Calculated properties

1. CdHgZn$_{2}$S$_{4}$ (P3m1, trigonal): MACE-MPA-0 (machine-learned potential) C44 17.05 GPa, Poisson's ratio from the Hill-averaged bulk and shear moduli 0.339, polycrystalline longitudinal elastic wave velocity v$_{l}$ 4.062 km/s, polycrystalline transverse sound velocity 2.006 km/s, θ$_{D}$ from the mean sound velocity 234.6 K
2. Co$_{4}$HfZrNi$_{4}$ (Cmmm, orthorhombic): r2SCAN (remark: doubtful: it includes the strain energy of another functional's geometry) enthalpy of formation -0.1 eV/atom
3. CrMnPt2Cd2 (Pm): r2SCAN (remark: doubtful: it includes the strain energy of another functional's geometry) enthalpy of formation -0.2 eV/atom
4. Fe2TiO5 (Cmc21), +3% uniaxial strain along [100], other dimensions held: PBE mean nearest-neighbour (NN) spacing 1.953 Å, shortest Ti–X distance (X in the first shell) 1.900 Å, d$_{max}$ from Ti to its first coordination shell 2.085 Å